Computed values

With rev-vdW-DF2, we obtain for an ordered monolayer of the alkyne C14H26 (R-C≡CH → RCC* + ½ H2, R = dodecyl) on Co(0001) (clean surface) (4.76 molecules/nm², 1 per cell) (remark: this kind of calculation missed its lab check; such tilts were far too large) a chain tilt with respect to the substrate normal of 34 °.
With r²SCAN+rVV10, we obtain for monoclinic (P21/c) HfO2 with Al on 12.5% of the cation sites and Nb on 12.5% of the cation sites (stress-free, one quasi-random Hf24Al4Nb4O64 cell) a beta angle of the monoclinic unit cell of 98.4 ° and a volume per cation of 33.29 Å3.
With ωB97X-D3(BJ), we obtain for gaseous MoHCl3⁺ (doublet, cation of: trichlorohydridomolybdenum) a min. Hirshfeld spin on one Cl atom of 0.02 and a highest chlorine atomic spin population (Hirshfeld) of 0.15.
With scalar-relativistic Hartree-Fock, we obtain for the S–Pd pair (neutral atoms, isolated) (ΔE = E_pair − ΣE_atom, lowest electronic state identified) (remark: not checked against measurements) an E_int at R = 0.6 Å of 772.6 eV, an E_int at R = 0.7 Å of 470.8 eV, an E_int at R = 0.8 Å of 288.5 eV, an E_int at R = 0.9 Å of 172.0 eV, an E_int at R = 1 Å of 103.7 eV and an E_int at R = 1.1 Å of 63.79 eV.
Calculations on Cu3Au-type NaPb₃ (r2SCAN-relaxed structure) with DFT-PBEsol yield a ballistic conductance per unit area across the (001) plane of 0.684 ×10¹⁵ S/m², a ballistic conductance per unit area across the (110) plane of 0.739 ×10¹⁵ S/m² and a ballistic conductance per unit area across the (111) plane of 0.751 ×10¹⁵ S/m².
Calculations on TiCl₄ adsorbed on the clean MgO(100) surface (associative (non-dissociative) adsorption at 0.71 nm⁻²) with RPBE-D3//r²SCAN+rVV10 (remark: not checked against measurements; a bond of the surface opens) yield an adsorption energy (negative if bound) of -2.06 eV.
With rev-vdW-DF2, we obtain for the band of the symmetric N-H stretch of weakly hydrogen-bonded NH2 bonded to Al (3 modes per cell) at the reacting site before the step N-H* + Hf(NEtMe)4 → N-Hf(NEtMe)3* + HNEtMe on AlN(10-10) with 1 ML NH₂ atop surface Al and 1 ML H atop surface N (one per site) (0.9 nm² surface cell) (remark: not checked against measurements) a surface-normal component of the infrared intensity per cell of 0.5 km/mol.
With HSE06 on r²SCAN geometries, we obtain for an O atom (bonded to 2 In and 1 Ga; 3.44 Å from the defect) at an O vacancy holding one H (charge -1; as H on metal; the missing O was bonded to 1 In and 2 Ga; nearest metals Zn at 1.7 Å, In at 1.8 Å, In at 2.3 Å, In at 2.4 Å and Ga at 3.5 Å) in amorphous In-Ga-Zn oxide (In:Ga:Zn = 4:1:1) (remark: such values missed their lab check; a learned potential made the glass; metals trap two of the electrons, and in HSE06 such forms are almost never as stable as charge +1) a C_Q (e²qQ/h) of ¹⁷O of 5.60 MHz.
With r²SCAN+rVV10, we obtain for polar orthorhombic (Pca21) HfO2 with Y on 6.25% of the cation sites and compensating vacancies on 1.56% of the O sites ((111) film at -1% biaxial strain, one quasi-random Hf30Y2O63 cell) a crystallographic density of 10.244 g/cm^3 and an effective polar phonon wavenumber of 313 1/cm.
With rev-vdW-DF2, we obtain for Ta(CO)₃(ads) on nitrogen-terminated ε-TaN(10-11) (remark: this method missed its lab check) a formation energy w.r.t. Ta(s) + CH₄(g) + H₂O(g) + H₂(g) of 2.13 eV.
With B3LYP-D4/C-PCM, we obtain for the third transition state in the aqueous cleavage of the Al-O bond of Al(OH)2(H2O)-OSi(OH)3 (a cluster model of a silicate of Al) by HO2⁻ (keeping its O-O bond) (3 further explicit waters, etchant at 1 mol/L, a path on which the metal first binds the new group; at this point: Al-O breaks) a r(Al–O_leaving) of 2.648 Å and an imaginary frequency magnitude of 64 1/cm.
With DFT-HSE06, we obtain for the C self-interstitial (Cᵢ) in 3C-SiC (F-43m, cubic) (3C polytype, charge +1, spin 1/2, about D2 symmetry, nucleus: C with 4 Si at 1.84 to 1.90 Å, 2.79 Å from the atom with the most spin, mean of 4 alike) an A(¹³C) principal value (smallest in magnitude) of 16.9 MHz, a middle principal component of the carbon-13 HFC tensor (ordered by magnitude) of 16.9 MHz, a largest-magnitude principal component of the carbon-13 HFC tensor of 27.3 MHz and a core spin-polarisation contribution to the ¹³C Fermi contact term of -3.13 MHz.